Σ7 (111) twist grain boundary in fcc Cu by PBEsol + Landauer transport (remark: the same calculation in r2SCAN missed its lab check) -> RA 0.105 fΩ m², average probability of electron reflection 10.5 %, specific Landauer conductance (per unit area) 0.9978 ×10¹⁵ S/m²
the bcc W(110) / Os2Al3-type Ru2Al3(110) junction, listed from the bottom up, matched at 13:3 surface cells, strained by up to 2%, each crystal's close-packed rows turned from the last one's by 1° by r²SCAN + Landauer transport (remark: this method missed its lab check on sharp joins of pure metals; an idealized interface) -> RA 2.89 fΩ m², average probability that an electron coming from the lower W is reflected 72.2 %, R̄ (incident from the upper Ru₂Al₃) 57.0 %, specific Landauer conductance (per unit area) 0.2238 ×10¹⁵ S/m²
Ti-terminated (111) interface of NaCl-structure TiN with (111)-oriented FCC Cu, bottom layer named first, 9:13 surface-cell coincidence, residual strain ≤ 0.8%, close-packed rows at 14° to those of the preceding crystal by LAK + Landauer transport (remark: the same calculation in r2SCAN missed its lab check on sharp joins of pure metals; an idealized interface) -> RA 1.43 fΩ m², average reflected fraction of electrons incident from the lower TiN crystal 66.5 %, mean reflection coefficient for electrons arriving from the top Cu layer 60.2 %, specific Landauer conductance (per unit area) 0.4432 ×10¹⁵ S/m²
the bcc Mo(110) / 7.1 Cl atoms per nm² / bcc W(110) junction, listed from the bottom up, strained by up to 0.3%, close-packed rows parallel by LAK + Landauer transport (remark: the same calculation in r2SCAN missed its lab check on sharp joins of pure metals; an idealized interface; a lower structure may exist) -> RA 2.19 fΩ m², average probability that an electron coming from the lower Mo is reflected 73.2 %, mean reflection coefficient for electrons arriving from the top W layer 57.4 %, specific Landauer conductance (per unit area) 0.2982 ×10¹⁵ S/m²
the N-terminated rock-salt TaN(111) / fcc Rh(111) junction, listed from the bottom up, matched at 3:4 surface cells, strained by up to 0.1%, each crystal's close-packed rows turned from the last one's by 30° by LAK + Landauer transport (remark: the same calculation in r2SCAN missed its lab check on sharp joins of pure metals; an idealized interface; a lower structure may exist) -> RA 2.37 fΩ m², average reflected fraction of electrons incident from the lower TaN crystal 79.4 %, mean reflection coefficient for electrons arriving from the top Rh layer 84.4 %, specific Landauer conductance (per unit area) 0.3456 ×10¹⁵ S/m²
fcc Ir(111) junction with an Cl areal density of 12.1 × 10¹⁸ m⁻² between the two Ir leads, listed from the bottom up, close-packed rows parallel, the two leads twinned by PBEsol+SOC + Landauer transport (remark: the same calculation in r2SCAN missed its lab check on sharp joins of pure metals; an idealized interface; tunneling, so only an order of magnitude) -> RA 72.7 fΩ m², average probability of electron reflection 99.2 %, specific Landauer conductance (per unit area) 0.01366 ×10¹⁵ S/m²
the Σ17 (223)[1-10] symmetric tilt grain boundary in rock-salt TaC by LAK + Landauer transport (remark: the same calculation in r2SCAN missed its lab check on pure metals' clean boundaries) -> RA 1.26 fΩ m², average probability of electron reflection 58.8 %, specific Landauer conductance (per unit area) 0.4682 ×10¹⁵ S/m²
Σ25 (534)[11-2] symmetric tilt grain boundary in bcc Mo by LAK + Landauer transport (remark: the same calculation in r2SCAN missed its lab check) -> RA 0.815 fΩ m², average probability of electron reflection 48.5 %, specific Landauer conductance (per unit area) 0.5953 ×10¹⁵ S/m²
asymmetric (1̄ 1̄ 0)/(1 4 3̄) GB with 93° misorientation in FeB-type TiSi by PBEsol + Landauer transport (remark: the same calculation in r2SCAN missed its lab check on pure metals' clean boundaries; a lower structure may exist) -> RA 5.45 fΩ m², average reflection probability R for electrons incident from the (1̄ 1̄ 0) grain 58.1 %, average reflection probability R for electrons incident from the (1 4 3̄) grain 58.4 %, specific Landauer conductance (per unit area) 0.1068 ×10¹⁵ S/m²
Σ39 (752)[-111] symmetric tilt grain boundary in CsCl-type IrAl by PBEsol + Landauer transport (remark: the same calculation in r2SCAN missed its lab check on pure metals' clean boundaries; may not be converged) -> RA 8.94 fΩ m², average probability of electron reflection 74.5 %, specific Landauer conductance (per unit area) 0.08332 ×10¹⁵ S/m²
the CsCl-type RuAl(110) / 3.2 Cl atoms per nm² / CsCl-type RuAl(110) junction, listed from the bottom up, close-packed rows parallel by PBEsol + Landauer transport (remark: the same calculation in r2SCAN missed its lab check on sharp joins of pure metals; an idealized interface) -> RA 0.757 fΩ m², average probability of electron reflection 50.8 %, specific Landauer conductance (per unit area) 0.6711 ×10¹⁵ S/m²
hcp Ru(0001)/CsCl-type NiAl(110) interface, listed bottom to top, 11:6 surface-cell match, strain ≤ 1.7%, close-packed rows parallel by r²SCAN + Landauer transport (remark: this method missed its lab check on sharp joins of pure metals; an idealized interface) -> RA 1.31 fΩ m², average probability that an electron coming from the lower Ru is reflected 71.7 %, R̄ (incident from the upper NiAl) 53.7 %, specific Landauer conductance (per unit area) 0.4788 ×10¹⁵ S/m²
Σ75 (7-51)[11-2] symmetric tilt grain boundary in rock-salt TiN by PBEsol + Landauer transport (remark: the same calculation in r2SCAN missed its lab check on pure metals' clean boundaries) -> RA 0.794 fΩ m², average probability of electron reflection 49.9 %, specific Landauer conductance (per unit area) 0.6288 ×10¹⁵ S/m²
bcc tungsten (110) junction containing 12.3 chlorine atoms per square nanometre at the interface, written bottom/top, parallel close-packed rows by PBEsol + Landauer transport (remark: the same calculation in r2SCAN missed its lab check on sharp joins of pure metals; an idealized interface; a lower structure may exist) -> RA 90.3 fΩ m², average probability of electron reflection 98.8 %, specific Landauer conductance (per unit area) 0.01094 ×10¹⁵ S/m²
hcp Ru(0001) / R-3m CaSi2(11-20) junction, bottom layer named first, 32:3 surface-cell coincidence, residual strain ≤ 1.1%, close-packed rows at 16° to those of the preceding crystal by LAK + Landauer transport (remark: the same calculation in r2SCAN missed its lab check on sharp joins of pure metals; an idealized interface; sensitive to the cell, as the crystal has few channels; a lower structure may exist) -> RA 5.48 fΩ m², average probability that an electron coming from the lower Ru is reflected 93.2 %, R̄ (incident from the upper CaSi₂) 32.1 %, specific Landauer conductance (per unit area) 0.1143 ×10¹⁵ S/m²
Al substituting for Sc at the asymmetric 35.4° grain boundary (1 -4 1)/(-11 -4 5) (Σ27) in L12 Al3Sc, antisites at 1.88 at./nm² in the lowest-energy distribution found by r²SCAN + Landauer transport (remark: this method missed its lab check on pure metals' clean boundaries) -> RA 1.70 fΩ m², average reflection probability R for electrons incident from the (1 4̄ 1) grain 49.9 %, average reflection probability R for electrons incident from the (1̄1 4̄ 5) grain 48.7 %, specific Landauer conductance (per unit area) 0.2894 ×10¹⁵ S/m²
38° (1̄ 0 2̄)/(3̄ 0 1̄) asymmetric grain boundary in C54-TiSi₂, in the a<b<c setting by r²SCAN + Landauer transport (remark: this method missed its lab check on pure metals' clean boundaries; a form of nearly equal energy has another resistance) -> RA 2.12 fΩ m², average reflection probability R for electrons incident from the (1̄ 0 2̄) grain 55.1 %, average reflection probability R for electrons incident from the (3̄ 0 1̄) grain 59.1 %, specific Landauer conductance (per unit area) 0.2698 ×10¹⁵ S/m²
Mo(110)–Ir(111) contact (bcc Mo, fcc Ir), bottom layer named first, 11:12 surface-cell coincidence, residual strain ≤ 1.8%, close-packed rows at 13° to those of the preceding crystal by PBEsol+SOC + Landauer transport (remark: the same calculation in r2SCAN missed its lab check; an idealized interface) -> RA 0.961 fΩ m², average probability that an electron coming from the lower Mo is reflected 49.2 %, mean reflection coefficient for electrons arriving from the top Ir layer 66.7 %, specific Landauer conductance (per unit area) 0.6027 ×10¹⁵ S/m²
Al-terminated θ-CuAl2(110) / 4 atomic planes of bcc Mo(110) / Al-terminated θ-CuAl2(110) junction, bottom layer first, near-coincidence cell with 5, 15 and 5 surface unit cells, strain no more than 3.6%, twist angles between neighbouring crystals' close-packed directions θ_1 = 2°, θ_2 = 2° by r²SCAN + Landauer transport (remark: this method missed its lab check on sharp joins of pure metals; an idealized interface; may not be converged) -> RA 1.76 fΩ m², average probability of electron reflection 60.8 %, specific Landauer conductance (per unit area) 0.3446 ×10¹⁵ S/m²
Σ11(332)[11̄0] symmetric tilt GB in fcc Rh by LAK + Landauer transport (remark: the same calculation in r2SCAN missed its lab check) -> RA 0.312 fΩ m², average probability of electron reflection 41.3 %, specific Landauer conductance (per unit area) 1.322 ×10¹⁵ S/m²
N-terminated (111) interface of NaCl-structure TiN with (111)-oriented FCC Ir, bottom layer named first, 13:16 surface-cell coincidence, residual strain ≤ 0.4%, close-packed rows at 14° to those of the preceding crystal by LAK + Landauer transport (remark: the same calculation in r2SCAN missed its lab check on sharp joins of pure metals; an idealized interface) -> RA 1.75 fΩ m², average reflected fraction of electrons incident from the lower TiN crystal 68.6 %, mean reflection coefficient for electrons arriving from the top Ir layer 77.5 %, specific Landauer conductance (per unit area) 0.4168 ×10¹⁵ S/m²
contact between the (111) face of face-centered cubic copper and the (001) face of HfSi₂ in the C49 structure, bottom layer named first, 19:4 surface-cell coincidence, residual strain ≤ 1.9%, close-packed rows at 1° to those of the preceding crystal by PBEsol + Landauer transport (remark: the same calculation in r2SCAN missed its lab check on sharp joins of pure metals; an idealized interface; may not be converged) -> RA 5.09 fΩ m², average probability that an electron coming from the lower Cu is reflected 86.8 %, R̄ (incident from the upper HfSi₂) 64.1 %, specific Landauer conductance (per unit area) 0.1481 ×10¹⁵ S/m²
Σ43 (335)[1-10] symmetric tilt grain boundary in fcc Al by r²SCAN + Landauer transport (remark: this method missed its lab check) -> RA 0.345 fΩ m², average probability of electron reflection 32.7 %, specific Landauer conductance (per unit area) 0.9460 ×10¹⁵ S/m²
(213̄1) boundary between twin-related grains of close-packed hexagonal Re by LAK + Landauer transport (remark: the same calculation in r2SCAN missed its lab check) -> RA 1.77 fΩ m², average probability of electron reflection 64.9 %, specific Landauer conductance (per unit area) 0.3666 ×10¹⁵ S/m²
Co substituting for Si at the asymmetric 61.9° grain boundary (1 -5 5)/(-7 -1 1) (Σ17) in fluorite CoSi2, antisites at 3.96 at./nm² in the lowest-energy distribution found by PBEsol + Landauer transport (remark: the same calculation in r2SCAN missed its lab check on pure metals' clean boundaries; may depend on the cell's size; without spin, though a magnetic state lies lower; may not be converged) -> RA 3.11 fΩ m², average reflection probability R for electrons incident from the (1 5̄ 5) grain 71.5 %, average reflection probability R for electrons incident from the (7̄ 1̄ 1) grain 71.3 %, specific Landauer conductance (per unit area) 0.2295 ×10¹⁵ S/m²
stacking fault on (1 1 0) with displacement vector 1/4[1 -1 1] in C11b WSi2 by PBEsol + Landauer transport (remark: the same calculation in r2SCAN missed its lab check on pure metals' clean boundaries; sensitive to the cell, as the crystal has few channels) -> RA 21.7 fΩ m², average probability of electron reflection 74.9 %, specific Landauer conductance (per unit area) 0.03453 ×10¹⁵ S/m²
fcc Cu(111) / Y-terminated CrB-type YSi(010) junction, listed bottom to top, 6:2 surface-cell match, strain ≤ 1.1%, close-packed rows parallel by PBEsol + Landauer transport (remark: the same calculation in r2SCAN missed its lab check on sharp joins of pure metals; an idealized interface) -> RA 3.33 fΩ m², average probability that an electron coming from the lower Cu is reflected 83.8 %, R̄ (incident from the upper YSi) 36.9 %, specific Landauer conductance (per unit area) 0.1812 ×10¹⁵ S/m²
interface between hcp Ru(0001) and fcc Ir(111), mean of 3 small samples, listed from the bottom up, strained by up to 0.3%, close-packed rows parallel, with about 50% of the atoms exchanged at random between the two interfacial planes by r²SCAN + Landauer transport (remark: this method missed its lab check on sharp joins of pure metals; the mixing is imposed, and needn't be stable) -> RA 0.318 fΩ m²
the asymmetric 52.2° grain boundary (3 -4 0)/(2 -11 10) (Σ75) in CsCl-type NiAl by r²SCAN + Landauer transport (remark: this method missed its lab check on pure metals' clean boundaries; may depend on the cell's size; a form of nearly equal energy has another resistance; may not be converged) -> RA 0.720 fΩ m², average reflection probability R for electrons incident from the (3 4̄ 0) grain 42.3 %, average reflection probability R for electrons incident from the (2 1̄1 10) grain 42.8 %, specific Landauer conductance (per unit area) 0.5917 ×10¹⁵ S/m²
fluorite-type NiSi₂(111)/O (14.3 nm⁻²)/NiSi₂(111) junction with both leads Si-terminated, layers listed bottom to top, parallel close-packed rows, the two electrodes aligned by PBEsol + Landauer transport (remark: the same calculation in r2SCAN missed its lab check on sharp joins of pure metals; an idealized interface; a lower structure may exist) -> RA 7.38 fΩ m², average probability of electron reflection 81.9 %, specific Landauer conductance (per unit area) 0.1109 ×10¹⁵ S/m²
fcc Cu(111) / melt-quenched TaN (≈ 5 Å) / fcc Cu(111) trilayer, mean of 3 small samples, listed from the bottom up, close-packed rows parallel, the two leads aligned by r²SCAN + Landauer transport (remark: this method missed its lab check on sharp joins of pure metals; a learned potential made the glass; the film has reacted with the leads) -> RA 1.96 fΩ m²
CsCl-type RuAl(110) / about 10 Å of melt-quenched W2C / CsCl-type RuAl(110) junction, mean value from 3 small supercells, layers from the bottom up, close-packed rows in parallel by r²SCAN + Landauer transport (remark: this method missed its lab check on sharp joins of pure metals; a learned potential made the glass; it has moments that may be an artifact) -> RA 3.74 fΩ m²